{"formula": "AlGa2SbAs2", "sg": "P3m1", "case": "+1% equibiaxial strain in (10-10)", "xc": "hybrid DFT (HSE06)", "remark": "doubtful: it includes the strain energy of another functional's geometry", "E(ε) − E(0) [meV per atom]": 3.311}
{"formula": "FeCr2O4", "sg": "Fd-3m", "case": "+1% equibiaxial strain in (001)", "xc": "MACE-MPA-0 (machine-learned potential)", "E(ε) − E(0) [meV per atom]": 1.304, "average in-plane normal stress (+ tensile, − compressive) [GPa]": 1.897}
{"formula": "LaNi2SnGe", "sg": "I4mm", "xc": "DFT (LDA)", "remark": "doubtful: it includes the strain energy of another functional's geometry", "E_form [eV/atom]": -0.6}
{"formula": "ScTaGa2", "sg": "Pmn2_1", "xc": "DFT (PBEsol)", "E_form [eV/atom]": -0.4}